Q: What does RPBE//r²SCAN+rVV10 give for the reaction H2S(g) → SH* + H* (dissociative adsorption; SH goes to the Ga atom and H to the As atom) at the two atoms of one dimer (bare Ga and bare As) on clean GaAs(001)-c(4×4)α surface (at the center dimer of a dimer block, 1.28 nm² supercell) (remark: not checked against measurements)?
A: The E_ads before reaction (negative = bound) is -0.20 eV and the energy of reaction, from isolated reactants to product is -0.27 eV.

Q: What does HSE06-D3(BJ)//r²SCAN+rVV10 give for the reaction N-H* + ScCp3 → N-Sc(C5H5)2* + CpH (first ligand exchange) on β-Si3N4(0001) with respective NH2 and NH surface densities of 6.0 and 6.0 nm⁻² (1.50 nm² surface cell) (remark: not checked against measurements; a ligand has slipped in that state)?
A: The adsorption energy E_ads of the reactant (negative = exothermic) is -1.14 eV.

Q: What does RPBE//r²SCAN+rVV10 give for the etch step *ZrF + HF(g) → *ZrF-F + H (on 1 O), where F is shared with Zr (HF splitting its H-F bond; once the site has reacted with 1 HF) on bare monoclinic ZrO2(-111) (1.33 nm² cell) (remark: not checked against measurements)?
A: The E_ads before reaction (negative = bound) is -0.63 eV and the reaction energy referenced to the separated reactants is -0.77 eV.

Task: estimate the RPBE//r²SCAN+rVV10 result for the etch step (*Si)2SiF2 + Br(g) → (*Si)SiBrF2 + *Si• (Br• breaking the Si-Si back bond; once the site has reacted with 1 F2) on Si(111) covered by 1 ML F (one per top Si atom) (surface unit cell of 1.15 nm²) (remark: not checked against measurements; an adsorbed atom starts beneath the surface; without the halogen atom's spin-orbit coupling).
Answer: E_ads before reaction (negative = bound) 0.14 eV

Task: estimate the RPBE//r²SCAN+rVV10 result for the reaction P(SiH3)3(g) + Cl* → P(SiH3)2* + SiH3Cl(g) (exchange with a surface group; the two bonds swap partners) at a surface Ge atom on chlorine-covered germanium (111) surface (surface cell area 1.25 nm²) (remark: not checked against measurements).
Answer: E_ads before reaction (negative = bound) 0.18 eV, E_rxn (separated products vs. separated reactants) 0.80 eV, product-complex energy relative to the separated reactants (products adsorbed, not yet desorbed) 0.95 eV and desorption energy of the gaseous product -0.15 eV

Q: What does HSE06-D3(BJ)//r²SCAN+rVV10 give for the reaction O-AlMeCl* + H2 → O-AlHCl* + CH4 (co-reactant's ligand exchange; following O-H* + AlMe2Cl → O-AlMeCl* + CH4; the grafted Al is bonded to one O and one OH of the surface) on α-cristobalite SiO2(101) at a hydroxyl coverage of 4.9 nm⁻² (one OH per silanol Si) (1.63 nm² surface cell) (remark: not checked against measurements)?
A: The adsorption energy E_ads of the reactant (negative = exothermic) is -0.09 eV, the energy of reaction ΔEr (reactants and products both separated) is -0.18 eV, the reaction energy ΔE from non-interacting reactants to adsorbed products, desorption not included is -0.37 eV and the desorption energy of the gas-phase product is 0.19 eV.

Q: What does RPBE//r²SCAN+rVV10 give for the reaction NH3(g) → NH2* + H* (dissociative adsorption; NH2 goes to the In rest atom and H to the In adatom) at an adatom and the nearest rest atom (bare In and bare In) on clean InN(0001)-(2×2) surface with In adatoms (surface cell area 1.30 nm²) (remark: not checked against measurements; its electronic state is in doubt)?
A: The E_ads before reaction (negative = bound) is -0.71 eV.

Q: What does RPBE//r²SCAN+rVV10 give for the reaction O-GaMe2* + H2O → O-GaMe(OH)* + CH4 (co-reactant's ligand exchange; following O-H* + GaMe3 → O-GaMe2* + CH4; the grafted Ga is bonded to one O and one OH of the surface) on hydroxylated α-Al2O3(0001), with 15.3 bridging OH per nm² (1.37 nm² cell) (remark: not checked against measurements; includes a rearrangement of the surface)?
A: The adsorption energy E_ads of the reactant (negative = exothermic) is -0.24 eV.